Simulation summary

Task: estimate the HSE06 (partly with r2SCAN force constants) + T-matrix and Boltzmann transport result for the Cu_C defect in 4H-SiC (4H, C(k) site, neutral charge state, 3 unpaired electrons, defect concentration 1×10²⁰ cm⁻³) (remark: the same calculation in r2SCAN missed its lab check; leaves out scattering by the defect's spin or reorientation; from a small supercell, whose images affect the defect strongly).
Answer: lattice thermal conductivity at 300 K (perpendicular to c) 183 W/(m K) and lattice thermal conductivity at 300 K (along c) 161 W/(m K)